C<sub>10</sub>H<sub>10</sub>N<sub>2</sub>O<sub>3</sub> (space group P2<sub>1</sub>) was studied in r²SCAN+rVV10 shifted to the HSE06 gap, where its index of refraction along b at a wavelength of 589 nm equals 1.68, its principal refractive index at 589 nm (4° from a) equals 1.70 and its principal refractive index at 589 nm (axis nearly normal to the ab plane) equals 1.94.
Cu<sub>3</sub>CrO<sub>6</sub> (space group R-3) was studied in DFT (r2SCAN), where its formation enthalpy equals -0.99 eV atom⁻¹.
Within DFT (r2SCAN), BaBi<sub>2</sub>B<sub>4</sub>O<sub>10</sub> (space group P2<sub>1</sub>/c) is found to have a volume per atom of 11.6 Å³ per atom.
Ni<sub>2</sub>RuAl<sub>3</sub> (space group P4/mmm) was studied in DFT (r2SCAN) (remark: metallic, and in good metals electrons carry most of the heat), where its electronic contribution to the thermal conductivity at room temperature (Wiedemann–Franz law) equals 81 W/mK, its bulk modulus divided by modulus of rigidity equals 1.74, its longitudinal sound velocity equals 7.02 km/s, its transverse acoustic velocity equals 4.00 km/s, its average speed of sound equals 4.45 km/s, its Debye temperature equals 573 K and its κ<sub>ph</sub>,min equals 1.6 W/mK.
SnVF<sub>4</sub> (space group C2/c) was studied in r²SCAN+U shifted to the HSE06 gap, where its long-wavelength index of refraction equals 1.76, its ε<sub>∞</sub> equals 3.11, its RI at 589 nm equals 1.84, its long-wavelength birefringence equals 0.026, its birefringence value (Δn) at λ = 589 nm equals 0.036 and its optical absorption edge at 1 μm⁻¹ (direct transitions only) equals 2.34 eV.
Within r²SCAN+rVV10, Cs<sub>4</sub>Sr<sub>3</sub>Br<sub>10</sub> (space group I4/mmm) is found to have a volume per atom of 42.2 Å³ per atom.
Ti<sub>2</sub>PTe<sub>2</sub> (space group R-3m) was studied in r²SCAN+rVV10, where its orbital-resolved DOS at E<sub>F</sub> for Ti 3d (eV⁻¹ per Ti atom) equals 0.71, its orbital-resolved DOS at E<sub>F</sub> for P 3p (eV⁻¹ per P atom) equals 0.073, its orbital-resolved DOS at E<sub>F</sub> for Te 5s (eV⁻¹ per Te atom) equals 0.007 and its orbital-resolved DOS at E<sub>F</sub> for Te 5p (eV⁻¹ per Te atom) equals 0.20.
Within DFT (r2SCAN), Hf3ZrPt4 (space group Pm) is found to have an orbital-resolved DOS at E<sub>F</sub> for Hf 5d (eV⁻¹ per Hf atom) of 0.74, an orbital-resolved DOS at E<sub>F</sub> for Zr 4d (eV⁻¹ per Zr atom) of 0.85 and an orbital-resolved DOS at E<sub>F</sub> for Pt 5d (eV⁻¹ per Pt atom) of 0.11.
Ca<sub>2</sub>TiIr<sub>4</sub>Si<sub>3</sub> (space group P-4m2) was studied in DFT (r2SCAN), where its volume per atom equals 17.2 Å³ per atom.
BaAu<sub>2</sub>GeSe<sub>4</sub> (space group I222) was studied in r²SCAN+rVV10, where its n-type DOS effective mass equals 0.46 m_0, its effective density of states for electrons at room temperature equals 7.9e+18 per cm³, its energy separation to the next conduction band equals 1.56 eV, its effective mass of holes equals 0.45 m_0, its hole DOS effective mass equals 0.60 m_0 and its hole effective density of states (Nv) at room temperature equals 1.2e+19 per cm³.
Within DFT (r2SCAN), ZrTiCN (space group R3m) is found to have an electronic density of states at the Fermi level N(E<sub>F</sub>) of 0.30 per eV per atom.
Within DFT (r2SCAN), Cr2VTe4 (space group C2/m) is found to have a Cr-site V<sub>zz</sub> of -0.86 ×10²¹ V/m², an asymmetry parameter of the electric field gradient at Cr of 0.02, an abs(C<sub>Q</sub>) for Cr of 3.13 MHz, a highest ν<sub>NQR</sub>(Cr) of 1.57 MHz, a V-site V<sub>zz</sub> of 1.35 ×10²¹ V/m² and an asymmetry parameter of the electric field gradient at V of 0.01.